First-principles data

At the r2SCAN level, Zr4As3P [P-3m1] shows a P-site Vzz of 0.77 ×10²¹ V/m² and a quadrupole asymmetry parameter for phosphorus of 0.00.
At the r2SCAN with spin–orbit coupling level, GaMnCaSrO5 [C2, no. 5] shows a MAE/V of 0.98 MJ/m³ and a magnetocrystalline anisotropy energy of 0.70 meV per magnetic atom.